DFT results

[DFT-HSE06] near-interface trivalent silicon (two N back bonds, one O back bond), Si4O5N2 on Si(001), 4.1 Å into the amorphous Si4O5N2 from interface 1, total charge 0, reaction: Si-H + HF → Si-F + H2 (remark: one path at one site in one model; an end point may not be fully relaxed; the path dips below its end; the products have a lower arrangement; not checked against measurements): relative energy of the final state (zero = neutral passivated site alone + HF gas) = -0.89 eV